First-principles data

PdTeO3 [P21/m], sheet, 2 layers / HISS+SOC / calculated smallest direct gap 3.705 eV / hole mass (harmonic mean over directions) 1.379 m_e
Ca1 La2 Se4 [P2/m], neutral interstitial H atom, 28-atom supercell / DFT-HSE06 / calculated widest gap near the Fermi level 2.067 eV / calculated gap between filled and empty levels 0.000 eV
InAl5PAs5 [Cm] / DFT-PBEsol / volume 23.3 Å³/atom
TaMo2CN2 [P-6m2] / HISS / calculated band gap 0.00 eV